{"formula": "NiFe", "case": "(101) film, about 10 Å thick ({111} on the underlying cubic axes), with Ru for the outermost Fe", "xc": "GGA-PBEsol", "density of states within about 0.2 eV of the Fermi level [states/eV per atom]": 1.089, "spin polarisation near the Fermi level [%]": -18.06, "largest spin moment on one atom [μB]": 2.755}
{"formula": "triclinic Ga2BSbP2", "sg": "P1", "xc": "PBE+D3", "remark": "doubtful: it includes the strain energy of another functional's geometry", "energy of mixing from Ga2BP3 and Ga2BSb3 in the Cc structure [meV/atom]": 63.24}